Calculated properties

formula	space group	theory	calculated least direct gap [eV]
Sr2NiIrO6	I4/m	r²SCAN	0.70